| Formula | Symmetry | System | Theory | Result |
|---|---|---|---|---|
| Ti2TaAlC2 | P-3m1 | - | PBEsol | elastic modulus C33 332.9 GPa; elastic modulus C44 148.3 GPa; Voigt-Reuss-Hill Poisson ratio ν_VRH 0.199 |
| Au3Cu7 | C2/m | (100) surface, 6.6 Å film | PBEsol | surface energy 1.61 J/m² |
| rhombohedral Cu3Rh3S8 | R-3m, No. 166 | phosphorus atom occupying a sulfur lattice site (P_{S}) (next to 1 Cu and 3 Rh), 12.5% P doping | PBEsol+SOC | density of electronic states g(E) within roughly 0.4 eV on either side of the Fermi level 0.676 states/eV per atom |
| orthorhombic Ga3InP2As2 | Amm2, No. 38 | neutral phosphorus vacancy (V_{P}) (next to 4 Ga), 32-site supercell, all Δμ = 0 relative to the elemental phases | r2SCAN+D3(BJ)-ATM | energy of formation 3.94 eV |
| triclinic copper(II) tantalate | P-1, No. 2 | - | r²SCAN | net spin moment 0.11 Bohr magnetons per atom |
| tetragonal InIr2Zr | I4/mmm, No. 139 | - | PBEsol | bulk modulus B_0 216 GPa |
| tetragonal PtGdSi | I41md, No. 109 | (110) facet, slab thickness = 5.8 Å | SevenNet-0 (machine-learned potential) | surface energy 1.08 J/m² |
| tetragonal Co4ScSb2 | P42/mnm, No. 136 | niobium atom occupying a scandium lattice site (Nb_{Sc}), substituted fraction x = 1/4 | PBEsol+DMFT | largest local d moment surviving at long times in the paramagnet 0.598 Bohr magnetons; highest instantaneous on-site magnetic moment of the d electrons 1.797 Bohr magnetons |